Computed values

Compound & Space group & Functional & Result \\
\hline
Cu2Se3Zr & C2/m & r²SCAN & electron effective mass along the b axis 0.38 mₑ; electron effective mass at 12° from [101] 1.1 mₑ; effective mass of electrons at an angle of 25° to the crystallographic c axis 3.1 mₑ \\
As2O6Zn3 & Pbam & r²SCAN & me* along a 1.1 mₑ; electron effective mass along the c axis 1.9 mₑ; electron effective mass along the b axis 2.2 mₑ \\
Sr2SnAsP & P21/m & r²SCAN+rVV10 & electron effective mass along the b axis 0.14 mₑ; electron effective mass along the c axis 0.49 mₑ; effective electron mass along a* 1.4 mₑ \\
PuBr3-type Br3Nd & - & r²SCAN+rVV10 & me* along a 0.90 mₑ; electron effective mass along the b axis 1.1 mₑ; electron effective mass along the c axis 1.3 mₑ \\
CoRb2S4V & Fddd & r²SCAN+rVV10 & me* along a 7.8 mₑ \\
Br2F5K3Mn2 & I4/mmm & r²SCAN+U & me* (∥ ab) 0.50 mₑ; electron effective mass along the c axis 0.43 mₑ \\
Li2NbVOs2Ge2 & P-4m2 & r²SCAN & me* (∥ ab) 0.60 mₑ; electron effective mass along the c axis 0.56 mₑ \\
F7IXe & I4/m & r²SCAN+rVV10 & me* (∥ ab) 2.7 mₑ \\
ClEuO4Sb2 & P4/mmm & r²SCAN & me* (∥ ab) 5.6 mₑ \\
LaO3Yb perovskite & - & r²SCAN & electron effective mass along the c axis 22 mₑ; me* along a 24 mₑ; electron effective mass along the b axis 30 mₑ \\
AgF4K & I4/mcm & r²SCAN & me* (∥ ab) 12 mₑ; electron effective mass along the c axis 3.6 mₑ \\
Dy2K3Se6Tm & C2/m & r²SCAN+rVV10 & me* along a 0.45 mₑ; electron effective mass along the b axis 0.45 mₑ; conduction-band effective mass normal to the (001) plane 0.71 mₑ \\
RuSe2 & Pnnm & r²SCAN & me* along a 0.45 mₑ; electron effective mass along the c axis 0.46 mₑ; electron effective mass along the b axis 1.6 mₑ \\
N2O6Zn & R3 & r²SCAN+rVV10 & me* (∥ ab) 0.84 mₑ \\
Cl6RbSrTl & P-31c & r²SCAN+rVV10 & me* (∥ ab) 1.8 mₑ; electron effective mass along the c axis 2.5 mₑ \\
CrO7Pb2Te & P21/c & r²SCAN & electron effective mass at 3° from [101] 16 mₑ; electron effective mass at 11° from [10−1] 20 mₑ; electron effective mass along the b axis 25 mₑ \\
C16H40As2N2Se6 & P-1 & r²SCAN+rVV10 & electron mass 6° off the a-axis 1.2 mₑ; conduction-band effective mass 13° off the ac-plane normal 13 mₑ \\
LuO8Rb3V2 & P-3m1 & r²SCAN & me* (∥ ab) 1.4 mₑ; electron effective mass along the c axis 3.2 mₑ \\
orthorhombic bixbyite Mn2O3 & - & r²SCAN+U & electron effective mass along the b axis 1.7 mₑ; electron effective mass along the c axis 2.0 mₑ; me* along a 2.5 mₑ \\
GeNaO5P & C2/c & r²SCAN & effective mass of electrons at an angle of 6° to the crystallographic c axis 0.48 mₑ; electron effective mass along the b axis 0.59 mₑ; electron effective mass m* along a direction tilted 6° from the reciprocal axis a* 0.68 mₑ \\
Cu2HfS2Se & C2/m & r²SCAN & electron effective mass along the b axis 0.39 mₑ; electron effective mass at 14° from [101] 1.1 mₑ; effective mass of electrons at an angle of 27° to the crystallographic c axis 2.5 mₑ \\
IK2Na2O6 & C2/m & r²SCAN & electron effective mass at 4° from [101] 8.3 mₑ; electron effective mass along the b axis 16 mₑ \\
Mn3O6Zn & P21/c & r²SCAN+U & me* along a 2.8 mₑ; conduction-band effective mass normal to the (001) plane 4.2 mₑ; electron effective mass along the b axis 5.1 mₑ \\
As2LiNaS4 & P1 & r²SCAN & me* at 2° from b 0.22 mₑ; me* along a 0.80 mₑ; me* at 2° from the ab-plane normal 10 mₑ \\